Cu5 Ni1 Pd6 (Cmmm, #65)
functional: r2SCAN
on-site magnetic moment m_Ni: 1.27 μ_B

Am1 O6 Pd1 Sr2 (P2$_{1}$/c, #14)
functional: r2SCAN
on-site magnetic moment m_Pd: 0.11 μ_B
on-site magnetic moment m_Am: 4.45 μ_B

RbCaCrCl6 (P-31c)
functional: r2SCAN+U+rVV10
on-site magnetic moment m_Cr: 2.75 μ_B

Bi1 Cu2 F8 (I422, #97)
functional: r2SCAN
on-site magnetic moment m_Cu: 0.44 μ_B